Simulation summary

[LDA] ordered Sc0.5Ga0.5Y3N4 (P3m1), on the lattice of ScIn6GaN8: effective mass of electrons = 0.37 m_0
[HSE06] Li4OBr2 (I4/mmm), +1% biaxial strain in the (110) plane: effective mass of electrons = 0.42 m_0
[r2SCAN+D3(BJ)] C6H6N4O2 (P-1), +2% biaxial strain in the (100) plane (remark: doubtful): effective mass of electrons = 2.39 m_0
[r²SCAN] Mg2In2Se3Te2 (P-3m1), on the lattice of Mg2In2S3Te2: effective mass of electrons = 0.27 m_0
[HSE06] CaGa2Se2Te2 (Cccm): effective mass of electrons = 0.33 m_0
[r2SCAN+rVV10] PbBi2O4 (C2/m) (remark: doubtful: it relaxed to a cell whose proportions differ from the given one's by over 8%): effective mass of electrons = 0.60 m_0
[r2SCAN+D3(BJ)] NaAs3O4I2 (Amm2), at 8 GPa: effective mass of electrons = 0.36 m_0
[PBEsol] NaNbWO6 (P-421m), -1% biaxial strain in the (001) plane: effective mass of electrons = 0.87 m_0
[rev-vdW-DF2] MgSn3O4 (P4mm), at 0.5 GPa: effective mass of electrons = 0.46 m_0
[r2SCAN+D3(BJ)] elemental sulfur (S) (P3_221): effective mass of electrons = 0.64 m_0
[r²SCAN] CsGaSe3 (Cc), +3% shear strain between [100] and [010] (remark: doubtful): effective mass of electrons = 0.98 m_0
[rVV10] C18H8N4O2 (C2/m), at 4 GPa (remark: doubtful): effective mass of electrons = 1.56 m_0
[r2SCAN+rVV10] bismuth selenide iodide (BiSeI) (P2_1/m): effective mass of electrons = 0.25 m_0
[r²SCAN] Sr2ScAgO6 (Fm-3m) (remark: doubtful): effective mass of electrons = 0.44 m_0
[TASK] ZnTe (P6422) (remark: doubtful): effective mass of electrons = 0.11 m_0 [experimental value: ZnTe (F-43m): electron mass 0.124 m_e (conduction band edge)]
[rVV10] C10H4F2O2S (Pnma): effective mass of electrons = 2.42 m_0
[TM] β-O (R-3m), +1% biaxial strain in the (0001) plane: effective mass of electrons = 3.04 m_0
[PBEsol] KGaBr6 (P1) (remark: doubtful): effective mass of electrons = 1.93 m_0
[r2SCAN+rVV10] SbN9 (R-3): effective mass of electrons = 1.68 m_0
[r²SCAN] MgHgZnTe3 (Imm2): effective mass of electrons = 0.10 m_0
[PBEsol+D3(BJ)] LaSH (P-6m2), at 6 GPa: effective mass of electrons = 0.35 m_0
[rVV10] C3H3BrN2S3 (P2_1/m): effective mass of electrons = 3.65 m_0
[r²SCAN] Sc3IrO6 (R-3), +1% biaxial strain in the (0001) plane (remark: doubtful): effective mass of electrons = 2.53 m_0
[TASK] BaLuTe2F (P4/mmm): effective mass of electrons = 0.29 m_0